* Na3TeF [Pm-3m], +1.5% biaxial strain in the (001) plane: revTPSS calculated E_g (direct) 2.588 eV
* Pb3SnSTe3 [P3m1]: Hartree-Fock calculated E_g (direct) 5.153 eV
* CaAg2SnTe4 (calcium silver tin telluride) [I-42m]: DD-RSH-CAM calculated E_g (direct) 1.496 eV
* 8H-SiC [P63mc], +5.4% shear strain between [11-20] and [1-100]: HSE calculated E_g (direct) 3.680 eV, median optical transition energy 8.854 eV, E_strain 19.16 meV per atom, shear stress 11.06 GPa; vs experimental value: unstrained SiC (3C, F-43m): smallest direct gap 5.8 eV (X5v-X1c critical point transition, assigned with band calculation, reflectivity)